First-principles data

formula, system, method, remark, result
"hydrogenated amorphous silicon, with 10% H (modelled as H12Si108)", "reaction Si-Si + CH3OH → Si-OCH3 + H-Si of one molecule with one Si-Si bond, at one 2.45 Å bond picked for a low transition state, with the attacked Si bonded to 1 H and 3 Si, and the leaving Si to 4 Si at angles of 109°, 119° and 122° to the bond", transition-state theory on r²SCAN+rVV10, not checked against measurements; a learned potential made the glass; no tunnelling or back reaction, "base-10 logarithm of the ZPE-inclusive rate prefactor in s⁻¹ at 25 °C 13.2; log10(k/s⁻¹) at 400 °C, with the molecule already next to the bond 3.2; base-10 logarithm of the ZPE-inclusive rate prefactor in s⁻¹ at 400 °C 12.2; log10(k/s⁻¹) at 900 °C, with the molecule already next to the bond 6.7; base-10 logarithm of the ZPE-inclusive rate prefactor in s⁻¹ at 900 °C 11.9"
GeS2 glass, "reaction S-S + H2O → S-OH + H-S of one molecule with one S-S bond, at one typical 2.02 Å bond, attacked S bonded to 1 S and 1 Ge, leaving S bonded to 1 S and 1 Ge at 105° to the bond", transition-state theory on r²SCAN+rVV10, not checked against measurements; a learned potential made the glass; the highest of 2 saddles; no tunnelling or back reaction, "base-10 logarithm of the ZPE-inclusive rate prefactor in s⁻¹ at 25 °C 13.5; log10(k/s⁻¹) at 400 °C, with the molecule already next to the bond -8.0; log10 of the number of reactions per bond per second at 400 °C when equilibrated with the gas at 1 bar -11.6; base-10 logarithm of the ZPE-inclusive rate prefactor in s⁻¹ at 400 °C 12.5; log10(k/s⁻¹) at 900 °C, with the molecule already next to the bond 0.4; log10 of the number of reactions per bond per second at 900 °C when equilibrated with the gas at 1 bar -3.9"